Calculations on cubic TlBaO3 in Pm-3m, cubic with DFT-LDA yield a formation energy of -1.7 eV per atom.
With DFT-LDA, we obtain for Zn4STe3 in R3m a formation energy of -0.3 eV per atom.